| Crystal | Symmetry | Functional | Result |
|---|---|---|---|
| CaLa3As4 | No. 221 | r2SCAN+rVV10 | field gradient Vzz (Ca) 0.00 ×10²¹ V/m²; field gradient Vzz (La) -1.44 ×10²¹ V/m²; field gradient's asymmetry (La) 0.00; quadrupole coupling size (La) 7.18 MHz; highest NQR line (La) 1.54 MHz |
| Mo3NiB3 | No. 63 | r²SCAN | field gradient Vzz (Ni) 2.37 ×10²¹ V/m²; field gradient's asymmetry (Ni) 0.98; quadrupole coupling size (Ni) 9.27 MHz; highest NQR line (Ni) 5.33 MHz |
| Rb2NaGaAs2 | No. 72 | r2SCAN+rVV10 | field gradient Vzz (Rb) -3.31 ×10²¹ V/m²; field gradient's asymmetry (Rb) 0.09; quadrupole coupling size (Rb) 10.7 MHz; highest NQR line (Rb) 5.34 MHz; field gradient Vzz (Na) 1.17 ×10²¹ V/m²; field gradient's asymmetry (Na) 0.22 |
| Tl3Sc2UTe6 | No. 12 | r2SCAN+rVV10 | field gradient Vzz (Sc) -0.42 ×10²¹ V/m²; field gradient's asymmetry (Sc) 0.76; quadrupole coupling size (Sc) 2.25 MHz; highest NQR line (Sc) 0.452 MHz |